Calculated properties

Within r2SCAN meta-GGA, α-Ga2O3 (R-3c) with Mo on 1.56% of the Ga sites (6.5×10²⁰ cm⁻³) (periodic array of neutral dopants, at the undoped r2SCAN lattice, no spin-orbit coupling) (remark: not checked against measurements) is found to have a mean energy of the minority-spin Mo d level in the conduction band relative to the VBM of 5.63 eV, a lower band edge of the minority-spin Mo d states inside the conduction band, above EV of 5.52 eV, a maximum energy of the minority-spin Mo d level within the conduction band above the VBM of 5.76 eV, an occupancy of the minority-spin Mo d level in the conduction band of 0.0 % and a share on Mo of the minority-spin Mo d level in the conduction band of 71 %.